Calculations on the reaction Mo(acac)* + O* → Mo(CH3C(O)CC(CH3)O)* + OH* on Mo(110) (acac: acetylacetonate) with rev-vdW-DF2 (remark: this method missed its lab check; the barrier may be far too high, as the path may not begin at the reactant's lowest pose) yield an activation energy relative to the separately adsorbed reactants of 1.77 eV.
With RPBE//rev-vdW-DF2, we obtain for cyclo[C(CC)CCC(CH)CHCH]* + O* → cyclo[C(C)CCC(CC)CHCH]* + OH* on Ru(10-15) an activation energy relative to the separately adsorbed reactants of 1.75 eV.
With rev-vdW-DF2, we obtain for the conversion of hexafluoroacetylacetonate and H2O2 to hexafluoroacetylacetone (enol) and OOH on rhodium (111) (all species adsorbed) (Hhfac: hexafluoroacetylacetone (enol), hfac: hexafluoroacetylacetonate) (remark: this method missed its lab check; a lower minimum lies just before the saddle) an activation energy relative to the separately adsorbed reactants of 0.14 eV.
With RPBE//rev-vdW-DF2, we obtain for the reaction Ir(acac)2* + O* → Ir(CH3C(O)CC(CH3)O)(acac)* + OH* on Ir(211) (acac: acetylacetonate) (remark: the barrier may be too low, as DFT didn't follow the whole path; the barrier may be far too high, as the path may not begin at the reactant's lowest pose) an activation energy relative to the separately adsorbed reactants of 2.13 eV.
Calculations on the reaction CHCHC(CHC)CHC* + O* → CCHC(CHC)CHC* + OH* on the Ni(111) surface with RPBE//rev-vdW-DF2 yield an activation energy relative to the separately adsorbed reactants of 1.39 eV.
Calculations on the reaction CH3C(O)CHC(O)CHO* + O* → CH3C(O)CHC(O)CO* + OH* on the Cu(111) surface with r2SCAN+rVV10//rev-vdW-DF2 (remark: the same calculation in rev-vdW-DF2 missed its lab check; the barrier may be too low, as DFT didn't follow the whole path) yield an activation energy relative to the separately adsorbed reactants of 1.31 eV.
With r2SCAN+rVV10//rev-vdW-DF2, we obtain for the reaction N2H4* + Br* → NH2NH* + HBr* on N-terminated ε-TaN(10-11) (remark: the same calculation in rev-vdW-DF2 missed its lab check) an activation energy relative to the separately adsorbed reactants of 2.03 eV.
With RPBE//rev-vdW-DF2, we obtain for the reaction of Ti(N(CH3)2)2Cl2* with AlH2* to form Ti(N(CH3)2)2Cl* and AlH2Cl* on Al-terminated Al3Ti(110) an activation energy relative to the separately adsorbed reactants of 0.50 eV.